Li(Zr) in tetragonal O2Zr was studied in DFT-HSE06 (remark: this charge state isn't settled), where its displacement of the Li atom from the lattice site (charge +2) equals 0.59 Å.